We ran DFT (r2SCAN) on Cl₂Cs₄Se (I4₁/amd, no. 141) and found that its ε_∞ (r2SCAN) is 2.80. We ran r²SCAN+rVV10 on BiNi₂S (Fmm2, no. 42) and found that its total magnetic moment per atom is 0.0 Bohr magnetons per atom. When Hg₂O₄Si (Pnma, no. 62) is calculated with derived from a search for surface states (r²SCAN), the surface-to-bulk band gap ratio (semilocal DFT) is 98 %. We ran DFT (r2SCAN) on VNi4Pt4 (I4/mmm) and found that its total magnetic moment per atom is 0.3 Bohr magnetons per atom. When Cd2ZnTe3 (Cc) is calculated with hybrid DFT (HSE06), the calculated E_g is 1.7 eV. When BaGe₃O₉Sn (P6̄c2, no. 188) is calculated with DFT (r2SCAN), the total magnetic moment per atom is 0.0 Bohr magnetons per atom. When CeIrSiN (P4/nmm) is calculated with DFT (r2SCAN), the mass density is 9.66 g/cm^3, the energy above the convex hull of competing phases is -71 meV/atom, the cohesive energy is 6.53 eV atom⁻¹ and the density of states at the Fermi level is 0.36 per eV per atom. We ran r²SCAN+U on CCoNa₃O₇P (P2₁/m, no. 11) and found that its mass density is 3.14 g/cm^3 and its energy above the convex hull of competing phases is -19 meV/atom.